Computed values

When I4/mmm In(110) on top of Pnma Sr3SiO(010), fit 2 is calculated with r²SCAN+rVV10 (remark: this method failed a lab check: work of separation), the work of separation is 1.33 J m⁻².
When Fd-3m NdPt2(100) on top of Fm-3m CaS(100) is calculated with r²SCAN+rVV10, the shortest film–substrate distance is 2.44 Å and the interface dipole barrier is 1.30 eV.